Simulation summary

Task: estimate the PBEsol result for BaSrZr2O6 in Fm-3m.
Answer: enthalpy of formation -3.3 eV atom⁻¹

Q: What does PBE+D3(BJ) give for AlB3As4 in P-6m2?
A: The atomic volume is 20 Å³/atom.

As measured, SiO2 (amorphous) has an electron mass of 0.5 m_e (film, tunnelling effective mass, thermally grown thin oxide, Fowler-Nordheim tunnelling).
Task: estimate the PBE result for orthorhombic tridymite (silicon(IV) oxide) in C222_1 (+0.5% uniaxial strain along [100]).
Answer: average electron effective mass 0.56 m0

Q: What does PBEsol give for BiP6 in C2/m?
A: The enthalpy of formation is 0.1 eV atom⁻¹.

Task: estimate the PBE result for Cr2Tl in I4/mmm.
Answer: enthalpy of formation 0.6 eV atom⁻¹

Q: What does r²SCAN give for Sr2HfTaO6 in C2/m?
A: The calculated band gap is 0.0 eV.

Task: estimate the revTPSS result for Sc3InYN5 in R3m.
Answer: harmonic mean of the directional hole effective masses 0.406 m0

Task: estimate the rSCAN result for Cu3PS4 (copper(I) tetrathiophosphate) in P2_1.
Answer: density of electronic states g(E) within roughly 0.4 eV on either side of the Fermi level 0.449 states/eV per atom